Computed values

According to RPBE on r²SCAN geometries, a magnesium interstitial defect in molybdenum mononitride (MoN) (space group Pnma) (remark: not checked against measurements; the perfect host can distort, which makes this less sure) has a solution energy (against bulk Mg) of 6.68 eV. According to PBEsol on rescaled r²SCAN geometries, a boron interstitial defect in cobalt monosilicide (CoSi) (space group P213) (lowest-energy site, B coordinated by 3 Si and 4 Co, referenced to α-rhombohedral B) (remark: not checked against measurements) has a solution energy (without zero-point energy) of 2.79 eV. At the r2SCAN level, Cr on Ti's site in Ti3SiC2 (space group P63/mmc) (the lowest of the inequivalent sites) (remark: not checked against measurements) shows a solution energy (against bulk Cr and bulk Ti) of 1.81 eV. At the r²SCAN+rVV10 on rescaled r²SCAN geometries level, one Br atom captured by the Al monovacancy in scandium trialuminide (Al3Sc) (space group Pm-3m) (Br coordinated by 4 Sc and 8 Al, vacancy formation energy included, Br from HBr releasing H2, removed Al referenced to elemental Al) (remark: not checked against measurements) shows a solution energy (without zero-point energy) of 2.44 eV and a solution energy (with zero-point energy from r2SCAN) of 2.42 eV. At the optB86b-vdW on r²SCAN geometries level, an yttrium substitutional on silicon in nickel disilicide (NiSi2) (space group Fm-3m) (remark: not checked against measurements) shows a solution energy (against bulk Y and bulk Si) of 0.64 eV. At the r²SCAN on r²SCAN+rVV10 geometries level, one NH3 molecule in amorphous SiO_x (x = 1.5) in a supercell of composition Si44O66 (guest in the most stable position of one cell, its centre 2.84 Å from the nearest atom of the empty glass, nearest guest–host pair H–O at 2.22 Å) (remark: not checked against measurements; the glass is a bond-switching model) shows a solution energy (from the free gas, negative if bound) of -0.40 eV. At the RPBE on r²SCAN geometries level, a vanadium substitutional on rhodium in rhodium silicide (RhSi) (space group Pnma) (chemical-potential range limited by precipitation of the pure elements or by vacancies forming spontaneously, without other compounds as competing phases) (remark: not checked against measurements) shows a solution energy (Rh-rich, V from bulk V) of 1.42 eV and a solution energy (Si-rich, V from bulk V) of -0.16 eV. At the RPBE on rescaled r²SCAN geometries level, a bromine interstitial defect in titanium disilicide (TiSi2) (space group Cmcm) (lowest-energy site, Br kicks out Si and occupies its site, Br coordinated by 6 Ti and 7 Si, host Si displaced off-lattice, Br referenced to HBr with H2 as by-product) (remark: not checked against measurements; the lowest interstitial has a host atom off its site, which may take a high barrier to reach) shows a solution energy (without zero-point energy) of 7.72 eV and a solution energy (with zero-point energy from r2SCAN) of 7.72 eV.